A vacancy on the titanium sublattice in anatase (TiO₂) (spin magnetic moments of 1 and 0 μB in charge states -3 and -4, respectively) was studied in DD-r2SCAN (remark: one charge is never the lowest (negative U); the host also self-traps holes; such values missed their lab check), where its vertical excitation energy from the VBM to the defect level, initial charge state -3 equals 3.02 eV.
Within rev-vdW-DF2, the reaction SiBr2I2* → SiBrI2* + Br* on Si-terminated HfSi(210) (axes b < c < a) (remark: this method missed its lab check; it probably has a faster way to split) is found to have an apparent activation barrier, referenced to the gas-phase reactant of -3.06 eV.
Within PBEsol ΔSCF on r2SCAN+rVV10 geometries, a C atom (bonded to 3 H and N; one of 8 alike) of intact adsorbed Sn(NMe2)4 on α-cristobalite SiO2(101) with 4.9 F per nm² (coverage 0.61 per nm²) (remark: its lab check passed, but had no case like this) is found to have a binding energy Eb of the carbon 1s level with respect to the vacuum level of the surface without adsorbates (calibrated to one measured line) of 291.72 eV.
An ordered alloy with S on 1 of 16 Ge sites in Ge (space group Fd-3m) (neutral Ge15S cell of symmetry R3m) was studied in DFT-r2SCAN, where its average lattice constant a (per host unit cell) equals 5.710 Å.
An ordered monolayer of the sulfonic acid C6H6O3S (R-SO3H → RSO3* + H*, R = phenyl, H* on a surface anion) on bare AlN(101̄0) surface (grafting density 4.32 molecules/nm², 2 per simulation cell) was studied in rev-vdW-DF2 (remark: not checked against measurements), where its reaction energy per molecule relative to the uncoated surface and gas-phase molecules (negative = favorable) equals -4.58 eV and its areal reaction energy ΔE/A (uncoated surface and gas as reference, ΔE < 0 favorable) equals -19.8 eV/nm².
the reaction Al(CH₃)₂Cl* → Al(CH₃)Cl* + CH₃* on Al-terminated Al₃Ti(110) precovered with 3.6 CH₃CH(CH₃)O per nm² (1.4 nm² surface supercell) was studied in harmonic transition-state theory on rev-vdW-DF2 (remark: this method missed its lab check on clean surfaces' barriers; the layer rearranges into a higher form than its reference, and a lower one may exist; an adsorbed state may be short-lived; no saddle, and the path may rise further; may be too fast, as any rise to the separated fragments isn't counted), where its log10(k1/s⁻¹), forward step, T = 200 °C equals 7.2, its log10(k1/s⁻¹), forward step, T = 300 °C equals 7.9 and its log10(k1/s⁻¹), forward step, T = 400 °C equals 8.4.
Within PBEsol on HSE06 geometries, a defect pair of aluminum-site carbon and aluminum-site calcium in α-Al₂O₃ (charge -3, spin 1/2, about C1 symmetry, nucleus: Al with 6 O at 1.81 to 2.04 Å, 2.78 Å from the atom with the most spin) (remark: the isotropic part lacks core polarization) is found to have an isotropic hyperfine parameter a for ²⁷Al of 49.4 MHz and a ²⁷Al anisotropic hyperfine constant b (A∥ = a + 2b) of 3.16 MHz.
Germanium-site erbium in zinc blende GeSi (space group F4̄3m) (ordered model, q = +1, Er relaxed off-site, without phonon–carrier scattering, n_def = 1×10²⁰ cm⁻³) was studied in r2SCAN + T-matrix and Boltzmann transport (remark: this method missed its lab check on dopants that give free carriers; the real, disordered material conducts heat much less well; sensitive to a small gap between the defect's levels), where its thermal conductivity (lattice part, 200 K) equals 37.4 W m-1 K-1, its thermal conductivity (lattice part, 400 K) equals 23.4 W m-1 K-1 and its thermal conductivity (lattice part, 600 K) equals 18.5 W m-1 K-1.
Within r2SCAN-D4/SMD//B3LYP-D4, Si–O bond cleavage in Si(OH)₃-OTi(OH)₃ (titanium silicate cluster model) by HF in aqueous solution (3 additional explicit H₂O, etchant at 1 mol L⁻¹, associative reaction path) (remark: this method missed its lab check; the change with temperature is unreliable; the metal has fewer neighbors than in many solids, so may react far more easily than its film; the metal may hold too few waters; forms with a further bridge, which can be much lower, were left out) is found to have a per-bond log10 TST rate (rate in s⁻¹) for 1 M etchant at T = 80 °C of 6.7.
Within DFT-r2SCAN, tetragonal (P42/nmc) ZrO2 with Al on 12.5% of the cation sites and compensating vacancies on 3.12% of the O sites, with the dopants filling adjacent cation planes in turn, normal to the polar phase's c axis (stress-free, Zr28Al4O62 cell) (remark: the same calculation in r2SCAN+rVV10 missed its lab check; the tetragonal cell is distorted, and is tetragonal only on average; the cell is held, and may deform if free; functionals disagree widely) is found to have an average clamped static dielectric constant of 33.2, a lowest principal static dielectric constant at constant strain of 18.4, an intermediate principal static κ at fixed strain of 32.9 and a highest principal static relative permittivity at constant strain of 48.4.
Al on Hf's site next to Sc on Hf's site in monoclinic HfO2 (space group P21/c) (charge -1, spin 1/2, about C1 symmetry, nucleus: Hf with 7 O at 2.07 to 2.22 Å, 3.14 Å from the atom with the most spin) was studied in DFT-HSE06 (remark: this charge is never the stable one; the isotropic part lacks core polarization), where its isotropic component of the ¹⁷⁷Hf hyperfine tensor equals -7.38 MHz and its axial part (A∥ − A_iso)/2 of the ¹⁷⁷Hf hyperfine tensor equals -0.30 MHz.
Within DFT-PBEsol, Zr diffusion along the coincidence interface between Ir (111) and the O-terminated (0001) face of α-quartz SiO₂ (coincidence-site match of 13:4 surface cells, θ = 13.9°, SiO₂ strain -0.4%, -0.4%) (remark: the same calculation in r2SCAN missed its lab check; an idealized interface; metastable, as the host can rebuild around the defect; the defect probably lies lower away from the interface; may depend on the cell's width) is found to have a migration activation energy Em of interstitial(cy) Zr parallel to [1̄01] of 1.63 eV and a migration activation energy Em of interstitial(cy) Zr parallel to [12̄1] of 1.63 eV.
Within DFT-r2SCAN, an O atom (bonded to 3 In and 1 Zn; to 3 In without the defect; 2.93 Å from the defect) at interstitial H (charge -1; as a hydroxyl; nearest metals In at 2.6 Å, In at 2.6 Å, In at 2.7 Å, Zn at 2.9 Å and In at 2.9 Å) in a-InZnO (In:Zn = 5:1) (remark: not checked against measurements; a learned potential made the glass; it may ionize in a larger cell; metals trap two of the electrons, and in HSE06 such forms are almost never as stable as charge +1; includes a lasting rearrangement of the glass; without the cell's charged background, about 0.2 eV higher per unit of positive charge; with the core hole its sign may differ) is found to have an initial-state contribution to the O 1s binding energy shift from the average over O atoms in the defect-free film of 0.46 eV and an initial-state O 1s core-level binding energy shift relative to the same atom in the defect-free structure of 0.56 eV.
wurtzite-type ZnO with beryllium substituted on 8.33% of the cation sites ((0001)-oriented film at -2% biaxial strain, single Zn₄₄Be₄O₄₈ special quasirandom structure, lowest unconstrained polarization-switching path found for 48 formula units) was studied in r2SCAN+rVV10 (remark: not checked against measurements), where its ΔEsw (switching barrier) equals 71.1 meV per formula unit.
Within ωB97X-D3(BJ), the reactant complex of the gas-phase protolysis Ir(acac)(cod) + (CH3)3CNH2 → Ir((CH3)3CNH)(cod) + Hacac (singlet; Hacac: acetylacetone (enol), acac: acetylacetonate, cod: 1,5-cyclooctadiene) is found to have an Ir-O internuclear distance for the bond broken in going from reactants to products of 2.07 Å, a bond order (Mayer) of the Ir–O bond broken on going from reactants to products of 0.68, a H-N internuclear distance for the bond broken in going from reactants to products of 1.02 Å, a bond order (Mayer) of the H–N bond broken on going from reactants to products of 0.93, a distance between the Ir and N atoms that become bonded in the reaction of 2.32 Å and a Mayer bond order (MBO) of the Ir–N bond created during the reaction of 0.26.
Within RPBE on r2SCAN geometries, aluminum at an interstitial site in Ni₃Si (space group Pm3̄m) (remark: not checked against measurements; a lower, disordered structure isn't counted; it pushes an atom of Ni off its site) is found to have an Al defect formation energy (reference: elemental bulk Al) of 2.49 eV.
In-doped MgZnO₂ (Pmc2₁), 12.5% In_Zn, 2.6×10²¹ cm⁻³ (ordered-alloy model without spin-orbit coupling, periodic arrangement of neutral dopant atoms, undoped bulk r2SCAN cell dimensions) was studied in HSE06 on r2SCAN geometries (remark: not checked against measurements), where its no. of mobile electrons per dopant atom equals 1 and its theoretical Eg (undoped host) equals 3.845 eV.
An ordered monolayer of the thiol C6H5F9S (R-SH → RS* + ½ H2, R = 1H,1H,2H,2H-perfluorohexyl) on clean Ir(111) (grafting density 2.24 molecules/nm², 1 per simulation cell) was studied in BEEF-vdW on rev-vdW-DF2 geometries (remark: not checked against measurements; a thicker slab probably binds a little more strongly), where its reaction energy per molecule relative to the uncoated surface and gas-phase molecules (negative = favorable) equals -1.78 eV.
the gas-phase abstraction reaction of Nb(CH₃)₃Cl₂ with CH₃ to give Nb(CH₃)₃Cl and CH₃Cl was studied in ωB97X-D3(BJ), where its ΔS‡(298 K, 1 bar) relative to separated reactants on the doublet surface equals -126.0 J/(mol K) and its zero-point energy of the doublet transition state relative to the separated reactants equals 11.2 kJ/mol.
Ruthenium at an interstitial site in cubic GaAs (spin magnetic moments of 1 and 2 μB in charge states +1 and 0, respectively) was studied in DFT-r2SCAN (remark: this method missed its lab check), where its charge-state transition level (0/+1) referenced to the VBM equals 0.37 eV and its charge-state transition level (0/+1) under the CBM equals 0.59 eV.
Within HSE06 on r2SCAN geometries, an O atom (bonded to 2 Ga and 1 Zn at 1.85 to 1.96 Å) in amorphous indium gallium zinc oxide with an atomic ratio of In:Ga:Zn = 1:4:1 (defect-free quenched configuration #6) (remark: such values missed their lab check; a learned potential made the glass) is found to have a ¹⁷O QCC (C_Q) of 4.77 MHz.
SiH3CH3 adsorbed on Si-terminated NiSi2(111) precovered with 7.8 CO per nm² (1.15 nm² cell) was studied in optB88-vdW//rev-vdW-DF2 (remark: the same calculation in rev-vdW-DF2 missed its lab check on clean surfaces; an adsorbed state may be short-lived; the layer has a lower arrangement that the search missed; the layer is metastable), where its adsorption energy E_ads (negative = bound) equals -0.52 eV and its adsorption energy penalty vs. the clean surface (positive = weaker binding) equals -0.18 eV.
A defect pair of gallium-site magnesium and phosphorus-site oxygen in zinc blende GaP (most stable geometry for each charge state) was studied in DFT-r2SCAN (remark: not checked against measurements), where its relaxation volume at charge -2, Fermi level at the top of the valence band equals -8.9 Å³, its relaxation volume in charge state -2 with the Fermi level at the conduction band minimum equals -2.7 Å³, its (dE_f/dε_∥)_min over orientations, (001) biaxial strain, tension positive, q = -2, EF = E_VBM equals 14 meV/%, its largest (most positive) strain derivative of the formation energy among defect orientations, (001) biaxial tension, charge state -2, Fermi level at the valence band maximum equals 138 meV/%, its dE_f/dε for uniaxial stress ∥ [110] (ε > 0 in tension, q = -2, EF = E_VBM, min. over orientations) equals -43 meV/% and its max ∂E_form/∂ε for [110] uniaxial stress, tension positive, maximum taken over orientations, charge state q = -2, εF = VBM equals 86 meV/%.
An O atom (neighbours Ga at 1.82 Å (which has 4 O), Ga at 1.91 Å (4 O), Ga at 2.06 Å (6 O); 2.67 Å from the defect) at an O vacancy (charge 0; the missing O was bonded to 3 Ga; nearest metals Ga at 1.6 Å, Ga at 1.6 Å, Ga at 2.3 Å, Ga at 3.3 Å and Ga at 3.7 Å) in a-GaZnO (Ga:Zn = 5:1) was studied in r2SCAN with a full core hole (remark: such values missed their lab check; a learned potential made the glass), where its defect-induced shift of the same atom's O K-edge onset equals -0.20 eV and its E_centroid(with defect) − E_centroid(without defect) for the same atom's O K-edge absorption equals -0.04 eV.